Simulation summary

Crystal & Space group & Case & Method & Remark & Result \\
\hline
rutile SnO2 & P42/mnm & vanadium (V, which isn't a vacancy) on Sn's site, in its lowest form at each charge & DFT-r2SCAN & not checked against measurements & transition level above valence band (+1/0) 0.79 eV; pressure coefficient of the transition level's height above the valence band (+1/0) 9 meV/GPa; pressure coefficient of the transition level's depth below the conduction band (+1/0) 44 meV/GPa \\
As-for-Se substitution in a freestanding 1T-phase HfSe$_{2}$ monolayer & - & - & rev-vdW-DF2 & a shallow level, mostly set by the cell's size; depends on the cell's size; one charge is never the lowest in HSE06 (negative U); such values missed their lab check & transition level above valence band (0/-1) 0.21 eV; transition level below conduction band (0/-1) 0.36 eV; transition level relative to the vacuum level (0/-1) -5.48 eV \\